First-principles data

[r2SCAN-D4/SMD//B3LYP-D4] oxidative attack of H2O2 on the Si–Ge bond of the Si(GeH3)(OH)2–GeH3 cluster model of SiGe in water, 3 further explicit waters, etchant at 1 mol/L, multistep oxidation (remark: this method missed its lab check): relative Gibbs energy of the pre-reactive complex (25 °C, separated reactants as zero) = 13.6 kJ/mol, relative Gibbs energy of TS1 (Si-O bond forming and H transfer, 25 °C, separated reactants taken as zero) = 53.8 kJ/mol, relative Gibbs energy of the intermediate adduct (25 °C, separated reactants taken as zero) = 51.0 kJ/mol, Gibbs energy of the second transition state relative to the separated reactants (Ge-O forms, Si-Ge breaks, O-O breaks and 2 H transfers, 25 °C) = 46.0 kJ/mol, relative free energy of the product complex (PC) at 25 °C, with the sum of the isolated reactants set to zero = -450.9 kJ/mol
[RPBE-D3//r2SCAN+rVV10] GaMe3 adsorbed on fluorinated wurtzite ZnO(10-10), with 11.9 F per nm², coverage 0.75 per nm², intact (remark: not checked against measurements; partly dissociated, with a bond stretched by over 18%; the surface is metastable, as it has a lower form; at best metastable, as a reacted form is lower in r2SCAN+rVV10; a bond of the surface opens): adsorption energy (negative if bound) = -0.88 eV
[ωB97X-D3(BJ)] gaseous MoCl3⁻, quintet, anion of: molybdenum trichloride: q_Hirshfeld(Mo) = 0.29 e, Hirshfeld q_min(Cl) = -0.44 e, maximum Hirshfeld partial charge among the Cl atoms = -0.40 e, unpaired spin population on molybdenum from Hirshfeld analysis = 3.57, lowest spin population on an individual chlorine atom from Hirshfeld analysis = 0.14, maximum Hirshfeld spin population on a single Cl atom = 0.15
[LAK on r2SCAN geometries] amorphous Ga-Zn oxide (Ga:Zn = 2:1), Ga atom (neighbours O at 1.79, 1.82 and 1.83 Å; nearest metal Ga at 2.87 Å; 2.15 Å from the defect) at an O vacancy holding one H (charge 0; as H on metal; the missing O was bonded to 2 Ga and 1 Zn; nearest metals Zn at 1.6 Å, Ga at 1.9 Å, Ga at 2.2 Å, Zn at 3.3 Å and Zn at 3.6 Å) (remark: a learned potential made the glass; this form is never the stable one in HSE06): s-channel spin population in the atom's projector augmented-wave sphere = 0.018 electrons, α minus β p-electron population in the atom's PAW sphere = 0.056 electrons, d-orbital spin population in the atom's PAW sphere = 0.019 electrons
[PBEsol on r2SCAN+rVV10 geometries] Pca2_1 Hf0.5Zr0.5O2 (100) slab in vacuum (2 cation layers), polar axis c, Hf and Zr in alternate planes, bare, faces named by its polarization as cut (remark: not checked against measurements; the film left that phase as it relaxed, and what it became depends on the search): surface excess energy per unit area relative to the parent crystal, averaged over both sides = 1.343 J/m², total energy relative to the bulk m-phase (P21/c) = 1123.9 meV per cation, vacuum level difference between the polar faces (positive minus negative) = 0.00 eV
[PBEsol on r2SCAN+rVV10 geometries] Mo/o-Hf0.5Zr0.5O2/Mo stack in short circuit ((001)-oriented Pca2_1 film, (110)-oriented metal), 8 cation planes thick, ordered alloy, bcc Mo strained to fit the film, abrupt single-domain model, polarization counted from cubic fluorite, with Nb in place of all the outermost cations and 1/2 O added for each outermost cation at its top interface, at the top electrode (remark: the same calculation in r2SCAN+rVV10 missed its lab check; includes any change in the interface's bonding): n-type SBH difference between polarization states (away from minus toward the electrode) = 0.41 eV
[transition-state theory on HSE06-D3(BJ)//r2SCAN+rVV10] amorphous SiO2 with 4.1 OH per nm², reaction O-[C4H12NSi]* + MoOCl4 → O-MoCl4(O[C4H12NSi])* at a full inhibitor layer of bis(dimethylamino)dimethylsilane (bound by SiMe2(NMe2)2 + H* → SiC4H12N* + C2H7N; 2.1 per nm²), 1.45 nm² cell, gas at 10 Pa (remark: not checked against measurements; its electronic state is in doubt; one patch of a glass that a learned potential made; the adsorbed precursor is ionized, so this holds only at about one per cell; the product can fall back, so it assumes a further step that takes 1 s; the slab has a lower form; with estimated vibrations): log10(r_net / s⁻¹) per site at 250 °C, competing reactions neglected = -15.7, log10(r_net / s⁻¹) per site at 400 °C, competing reactions neglected = -15.3, log10(r_net / s⁻¹) per site at 550 °C, competing reactions neglected = -15.1
[HSE06 on r2SCAN geometries] amorphous indium gallium oxide with an atomic In:Ga ratio of 1:1, H on metal at an O vacancy holding one H (charge -1; with two electrons trapped on metals) (remark: such values missed their lab check, which had only other elements; a learned potential made the glass; some sites may ionize in a larger cell; most sites are probably less stable than at charge +1): mean magnitude of the ²H quadrupolar coupling constant C_Q over 10 sites = 0.073 MHz, ²H quadrupole coupling e²qQ/h (C_Q), smallest magnitude among 10 sites = 0.050 MHz, magnitude of the ²H NQCC C_Q, highest of 10 sites = 0.096 MHz, site-to-site variation in the absolute ²H quadrupole coupling constant C_Q (1σ, 10 sites) = 0.015 MHz